crystal	space group	system	functional	remark	result	experimental value
rock-salt LiCl	Fm-3m	-	HSE06@PBE	-	calculated largest gap near E_F 7.873 eV; calculated energy gap between occupied and unoccupied states 7.873 eV	band gap = 9.5 eV (NaCl structure, approximate value)
Sr4Bi3	I-43d	neutral Bi vacancy, 28-atom cell	LDA	doubtful	density of states N(E) averaged over approximately E_F ± 0.4 eV 0.241 states/eV per atom	-
(11-20) Ca2PI surface	R-3m	12.9 Å thick film	AM05	-	calculated band gap 1.55 eV	-
BN (boron nitride)	-	ultrathin sheet	HSE06	-	E_vac − E_CBM 0.94 eV	-
Bi5SbSe9	-	ultrathin sheet	LDA	-	IP 5.83 eV	-
SrPtSb	P-6m2	Sn at the Sb position (Sn_Sb), 12.5% Sn-doped, at a (0001) biaxial strain of +0.75% (ordered structure's axes)	PBEsol	-	density of states N(E) averaged over approximately E_F ± 0.4 eV 0.479 states/eV per atom	-
CaSi2 (calcium disilicide)	-	thin film exposing the (11-20) face, approximately 12 Å thick	PBEsol+D3(BJ)	-	calculated band gap 0.00 eV	-
MnP	Pnma	(100) surface, 10.3 Å film	PBEsol	-	surface energy γ 2.90 J/m2	-
Pd6GeSi2	P3	neutral interstitial N (N_i), pure-element reservoirs, 27-atom supercell	SCAN	doubtful: it includes the strain energy of another functional's geometry	formation enthalpy 1.99 eV	-
Ti2WSi6	C222	-	r²SCAN	-	mean atomic volume 13.7 Å3/atom	-
Si3GeSn2	P3m1	-	PET-OMAD-S (machine-learned potential)	-	incompressibility 60 GPa	-
beta-silicon nitride	P6_3/m	C at the N position (C_N) (site 2 of 2), x_C = 6.25%	RPBE	-	net spin magnetic moment per cell 1 μB; maximum site-projected spin moment 0.377 μB	-
(010) K2NaAlAs2 surface	Ibam	22.7 Å thick film	HSE06@PBE	-	calculated band gap 1.34 eV	-
ZrTi2N3	P2/m	neutral N vacancy (site 1 of 4), 24-atom cell, from the pure elements	PBEsol	-	formation enthalpy 3.09 eV	-
(11-20) ordered Cd0.5Zn0.5Se surface	R3m	8.3 Å thick film	HSE06@PBE	-	E_vac − E_CBM 3.91 eV	-
ordered CaI1.5Br0.5	C2/m	-	PBEsol	-	mean atomic volume 38.0 Å3/atom	-